formula & space group & system & method & remark & d$_{min}$(Ti–Ti) [Å] & d$_{min}$(Ti–Si) [Å] & d$_{min}$(Si–Si) [Å] \\
\hline
titanium disilicide & Fddd & site-exchange disorder, LRO parameter 0.51, ordered = 1, random = 0 & DFT-PBEsol & the lattice partly rebuilt itself on relaxing; a cell changed shape, which a film might not allow; not fully relaxed & 2.55 & 2.42 & 2.27 \\